DFT results

The $\mathrm{Mg_{Hf}}$–$\mathrm{Cu_{i}}$ complex in monoclinic hafnium dioxide (charge +2, spin 1/2, about C1 symmetry, nucleus: Hf with 7 O at 2.06 to 2.18 Å, 2.17 Å from the atom with the most spin) was studied in HSE (remark: hardly checked against measurements for such a metal; the isotropic part lacks core polarization), where its ¹⁷⁷Hf principal hyperfine coupling constant (smallest in magnitude) equals -16.2 MHz, its principal component of A(¹⁷⁷Hf) with the second-largest magnitude equals -17.0 MHz and its ¹⁷⁷Hf HFC principal value A$_{ii}$ (greatest in magnitude) equals -18.8 MHz.
The $\mathrm{Al_{Zr}}$–$\mathrm{W_{Hf}}$ complex in HfZrO$_4$ (hafnium zirconate) [Pc] (polar orthorhombic phase, Hf and Zr in alternate (001) planes, charge 0, spin 1/2, about C1 symmetry, nucleus: Hf with 7 O at 2.03 to 2.35 Å, 3.51 Å from the atom with the most spin) was studied in HSE (remark: hardly checked against measurements for such a metal; the isotropic part lacks core polarization), where its ¹⁷⁷Hf principal hyperfine coupling constant (smallest in magnitude) equals 16.1 MHz, its principal component of A(¹⁷⁷Hf) with the second-largest magnitude equals 16.6 MHz and its ¹⁷⁷Hf HFC principal value A$_{ii}$ (greatest in magnitude) equals 18.8 MHz.